Computed values

Within LAK + Landauer transport, Ru at the Σ3 (111)[1-10] STGB in bcc Mo (on Mo sites, solute coverage 1.45 atoms/nm²) (remark: the same calculation in r2SCAN missed its lab check on pure metals' clean boundaries; may not be converged) is found to have an added area-specific resistance vs. the undoped boundary of 0.089 fΩ m², an areal resistance of 0.896 fΩ m², a 1 − T̄ (T̄ = mean electron transmission probability) of 51.0 % and a Landauer G/A of 0.5694 ×10¹⁵ S/m². Within PBEsol + Landauer transport, Ti impurity at the hcp Ru (11-24)[1-100] symmetric tilt GB (on Ru sites, solute coverage 1.55 atoms/nm²) (remark: the same calculation in r2SCAN missed its lab check on pure metals' clean boundaries; may not be converged) is found to have an added area-specific resistance vs. the undoped boundary of -0.020 fΩ m², an areal resistance of 0.721 fΩ m², a 1 − T̄ (T̄ = mean electron transmission probability) of 55.8 % and a Landauer G/A of 0.7746 ×10¹⁵ S/m². Within LAK + Landauer transport, Al at the Σ7 (111) twist grain boundary in fcc Cu (on Cu sites, solute coverage 0.86 atoms/nm²) (remark: the same calculation in r2SCAN missed its lab check on pure metals' clean boundaries; the solute changed the boundary's structure; may not be converged) is found to have an added area-specific resistance vs. the undoped boundary of -0.005 fΩ m², an areal resistance of 0.0995 fΩ m², a 1 − T̄ (T̄ = mean electron transmission probability) of 9.99 % and a Landauer G/A of 1.004 ×10¹⁵ S/m².